At the r2SCAN+rVV10 level, an O atom (in C3H9AlNO; bonded to C and Al; accepting an H bond from O) of the adsorbed product of the step O-AlMe(OiPr)* + NH3 → O-Al(NH2)(OiPr)* + CH4 (earlier: AlMe2(OiPr) monomer binds at O-H and loses Me as CH4) on α-cristobalite SiO2(101) with 4.9 single silanols per nm² (coverage 0.61 per nm²) (remark: the product may have lower forms) shows a bond length O-C of 1.42 Å, a bond length O-Al of 1.72 Å, a hydrogen-bond length from H to its acceptor (accepted from O) of 1.78 Å and a height above the adsorbate-free surface's top heavy atom of 1.4 Å.